MgPu2Rb2Se6 (C2/m, monoclinic)
functional: r2SCAN+rVV10
magnitude of the Mg quadrupole coupling constant: 0.688 MHz
highest ν_NQR(Mg): 0.202 MHz